DFT results

1T-hafnium diselenide (space group P-3m1), biaxial ε_∥ = +1.5%, (0001) plane by rev-vdW-DF2 → strain energy per atom 4.532 meV atom⁻¹, mean in-plane stress σ_∥ (positive = tensile) 1.957 GPa
zinc blende cadmium oxide, biaxial ε_∥ = +1.5%, (001) plane by PBEsol → strain energy per atom 0.643 meV atom⁻¹, mean in-plane stress σ_∥ (positive = tensile) 0.464 GPa
Zr2CoNiIn (space group Cmmm), biaxial ε_∥ = -0.75%, (001) plane by PET-OMat-S (machine-learned potential) → strain energy per atom 0.983 meV atom⁻¹, mean in-plane stress σ_∥ (positive = tensile) -1.266 GPa
SiGe5N8 (space group Pm), biaxial ε_∥ = -0.75%, (001) plane by r2SCAN → strain energy per atom 1.870 meV atom⁻¹, mean in-plane stress σ_∥ (positive = tensile) -3.026 GPa